DFT results

Crystal & Space group & Case & Functional & Average nearest-neighbor distance [Å] & Slab thickness between the outermost nuclei [Å] & Shortest nearest-neighbor distance [Å] \\
\hline
TlGeSbBr₆ (11-20) surface & P312, trigonal & 14.3 Å film & DFT-HSE06 & 2.677 & 13.79 & 2.469 \\
potassium hexafluorobromate (11-20) surface & R-3m, rhombohedral & 7.7 Å film & DFT-HSE06 & 1.952 & 6.790 & 1.780 \\
Hf4RhIn & P4/mmm & (110) surface, 4.6 Å film & DFT-r2SCAN & 2.800 & 2.902 & 2.594 \\
Pt₂Ir₂La₂P₃ (100) surface & I-4m2, tetragonal & 4.1 Å film & DFT-r2SCAN & 2.457 & 3.280 & 2.304 \\